Calculated properties

Calculations on the (110) surface of Ag2CdSnSe2S2 (C2) with r2SCAN yield a surface energy γ of 0.33 J m⁻².